Computed values

Crystal  Case  Theory  Frequency of the lowest Γ-point optical mode (negative values denote imaginary frequencies) [cm⁻¹]
orthorhombic SnCd₂O₄  (100) biaxial strain, ε = +1.2%  MACE-MPA-0 (machine-learned potential)  67.47